Computed values

The F–Si complex (F_C–Si_C) in 4H-silicon carbide (4H polytype, charge 0, spin 1/2, on the quasi-cubic site of C and the quasi-cubic site of C, about C1 symmetry, nucleus: C with 4 Si at 1.86 to 1.89 Å, 4.98 Å from the atom with the most spin) was studied in PBEsol on HSE06 geometries, where its ¹³C Fermi contact term a equals 27.6 MHz, its dipolar ¹³C hyperfine coupling constant T (A∥ = a_iso + 2T) equals 2.03 MHz and its Voronoi spin population of the atom equals 0.023 electrons. Within PBEsol ΔSCF on r2SCAN+rVV10 geometries, a surface N atom (bonded to H and Si, and to Si of the adsorbate; accepting an H bond from N, donating an H bond to N; level with the adsorbate-free surface's top heavy atom) beside the adsorbed product of the step N-SiH(NMe2)2* + H → N-SiH(NMe2)* + HNMe2 (earlier: SiH(NMe2)3 binds at N-H and loses NMe2 as HNMe2) on β-Si3N4(0001) with 6.0 NH2 and 6.0 NH per nm² (coverage 0.67 per nm²) (remark: its lab check passed, but had no case like this; the product may have lower forms) is found to have an E_B(N 1s) (adsorbate-free surface E_vac = 0, calibrated to one experimental line) of 401.40 eV and a binding energy offset of the nitrogen 1s photoemission peak from the substrate's own peak of 0.85 eV. the second transition state (TS2) in the mechanism by which HCl cleaves the In–N bond of InF2(H2O)-NHIn(OH)2(H2O) (a cluster representing InN) in water (3 further explicit waters, etchant at 1 mol/L, its parts already together, a path on which the metal first binds the new group; at this point: In-N breaks and H transfer) was studied in ωB97M-V/SMD//B3LYP-D4, where its WBI(In–N_leaving) equals 0.11, its IAO partial charge of the central In equals 1.49 e and its IAO-derived partial atomic charge on the N being displaced equals -1.01 e. Cl substituting for S in freestanding pentagonal-structured monolayer PdS2 was studied in r2SCAN+rVV10 (remark: such values missed their lab check), where its (-/0) CTL below the CBM equals 0.13 eV. Within optB88-vdW on rev-vdW-DF2 geometries, an ordered monolayer of the alcohol C8H18O (R-OH → RO* + H*, R = octyl, H* on a surface anion) on bare SnO2(110) in the rutile structure (4.66 molecules per nm², 2 per cell) (remark: not checked against measurements; sensitive to the slab's thickness; protons moved, so the layer isn't quite the equation's product) is found to have a grafting energy per molecule from the vapour onto the ungrafted surface (favourable when negative) of -2.21 eV. oxygen-vacancy–hydrogen complex near the interface of an amorphous HfO2 film on amorphous SiO2 (2.7 Å into the amorphous HfO2 from interface 1) was studied in r2SCAN (remark: one site in one model; a metastable level in HSE06; the glass itself may hold the carrier; the passivant doesn't stay bonded at the defect; the same calculation in HSE06 missed its lab check), where its (+2/+1) charge transition level above the a-HfO2 VBM equals 0.68 eV. Within PBEsol, the band of the O-H stretch of OH bonded to Hf (the 2nd highest in wavenumber of 3 such; one mode per cell) at the reacting site before the step Hf-O-H* + TiCl4 → Hf-O-TiCl3* + HCl (earlier: HfCl4 binds at O-H and loses Cl as HCl, then H2O replaces the grafted group's Cl with OH, releasing HCl (three times)) on α-cristobalite SiO2(101) with 4.9 single silanols per nm² (1.6 nm² cell) (remark: such values missed their lab check in r2SCAN+rVV10) is found to have a ν̃_harm of 3752 cm⁻¹. Within r2SCAN molecular dynamics, the recoil ejection of OH from the surface of Si0.5Ge0.5(100) (2×1), H-capped on every dimer atom, with 13.1 nm⁻² of extra O added (kick along the outward normal to the group OH as a whole, which has 1 O-Si bond to the surface and whose O lies 0.26 Å below the highest atom, 1.22 nm² cell at 0 K, one trajectory after a recoil of 7.268 eV) is found to have a peak force opposing OH ejection of 4.79 eV/Å, a Δz of OH at F_max of 0.45 Å, an angle of departure from the surface normal as the recoiling OH comes clear of 19 degrees, a lateral KE of the ejected OH as it comes clear of 0.09 eV, a kinetic energy of the OH group about its centre of mass as it comes free of 0.01 eV and a kinetic energy in the slab upon escape of the OH species of 0.31 eV. Within B3LYP-D4/C-PCM, TS2 of H2O attack on the Si–N bond in aqueous solution, SiF3–NHSiH3 Si3N4 model cluster (1 further explicit water, in pure water, associative path; at this point: 2 H transfers) is found to have a r(Si–N_leaving) of 1.742 Å and a magnitude of the imaginary wavenumber of 118 cm⁻¹. the reaction TiI4* → TiI3* + I* on Al-terminated Al3Ti(110) precovered with 5.7 C2H5 per nm² (1.4 nm² cell) was studied in rev-vdW-DF2 (remark: this method missed its lab check on clean surfaces' barriers; the saddle has no imaginary mode on a rigid slab; the program warned about an electronic state; the layer rearranges into a higher form than its reference, and a lower one may exist; it binds differently on the clean surface), where its transition-state energy relative to that on the clean surface, both referenced to the gas phase equals 2.89 eV. Interstitial Au in zinc-blende GaSb (F-43m) (in the growth that favours it most, with chemical potentials relative to the elements of -0.06 eV for Au) was studied in r2SCAN+rVV10 with HSE06 band edges (remark: an unsure finite-size correction; a lower state may be missing; not checked against measurements), where its formation energy at the VBM for charge state +1 equals 1.40 eV, its formation energy at the VBM for charge state 0 equals 2.20 eV and its midgap formation energy equals 1.84 eV. Within PBEsol on r2SCAN geometries, a primary knock-on oxygen atom in InGaZnO4 (IGZO) (layered, Ga/Zn-ordered structure, axes b < a < c, bonded to 3 In and 1 Zn, 182-atom cell at 0 K, kicked along [-0.12 -1 0.98], 48° from pointing at a bonded neighbour, on a line that passes 0.6 Å from the Ga atom 4.5 Å ahead, one trajectory after a recoil of 15.7 eV) (remark: not checked against measurements) is found to have an E_stored (relaxed defect configuration) of 5.51 eV.